DFT results

Calculations on Be2PdCl6 (space group C2/m) with optB86b-vdW yield a volume of 23.0 Å³ per atom. Calculations on Mg₃Ru₂In₅ (space group P4/mmm) with r²SCAN (remark: the magnetic order is undecided) yield a largest atomic moment of 0.52 μB, a magnetisation of 0.05 T, a size of the spin polarisation at Fermi level of 6 % and a lead of parallel spins over the best other order of 3 meV per magnetic atom.